1. trigonal ordered CdS0.75Se0.25 (No. 156): PBEsol density 5.059 g/cm³, mean distance to the nearest neighbour 2.539 Å, lattice constant a 4.171 Å, lattice constant c 13.62 Å, mean distance from the Cd site to its 4 nearest neighbours 2.554 Å